Computed values

[DFT-r2SCAN] BaRhPdSb2, (100) film, about 9 Å thick (on the ordered crystal's own axes), with Ir for the outermost Rh: theoretical bandgap = 0.00 eV
[DFT-PBEsol] InB4PSb4 (space group I-4), neutral In interstitial (In_i), 30-atom cell: theoretical HOMO-LUMO gap = 0.000 eV
[DFT-r2SCAN] titanium aluminum carbide 312 MAX phase, Ti-site Mg (Mg_Ti) (6-fold site), 1 in 24: lattice parameter a = 3.075 angstrom, lattice parameter c = 18.70 angstrom, mean dopant–neighbour distance over the 6 closest atoms = 2.265 angstrom, volume change per atom = 0.730 %
[DFT-r2SCAN] Fe3S (space group I-4), (100)-oriented surface, 8.9 Å film: total magnetic moment per atom = 1.92 μ_B/atom
[DFT-PBEsol] Ti2NbGe6 (space group C222), (001)-oriented surface, 13.5 Å film: workfunction = 4.11 eV
[DFT-PBEsol] Co2PtCu4Al3 (space group P3m1): mean density of states in a window of roughly ±0.4 eV centred on EF = 0.810 states/eV per atom, spin polarization near EF = -22.96 %, maximum local spin moment = 1.075 μ_B
[r2SCAN+D3(BJ)-ATM] Ga4BNP4 (space group Cm), (010) surface, 7.2 Å film: electron affinity (EA) = 4.04 eV
[DFT-PBEsol] CrFe2Al (space group P4/mmm), neutral Al monovacancy (V_Al), 32-atom cell, from the pure elements: defect formation energy = 2.91 eV
[SOGGA] Ti3Ir2Ge3 (space group P-62m), (10-10) surface, 6.1 Å film: workfunction = 4.52 eV
[r2SCAN+D3(BJ)] W2V2S7Se (space group P3m1): mean density of states in a window of roughly ±0.4 eV centred on EF = 0.153 states/eV per atom, spin polarization near EF = -38.38 %, maximum local spin moment = 1.054 μ_B
[DFT-PBEsol] ScZrAl (space group I4mm), (110)-oriented surface, 11.1 Å film: mean density of states in a window of roughly ±0.2 eV centred on EF = 1.070 states/eV per atom
[DFT-PBEsol] Lu2MoO6 (space group I-42m), (101)-oriented surface, 11.6 Å film: surface energy per unit area = 0.86 J m-2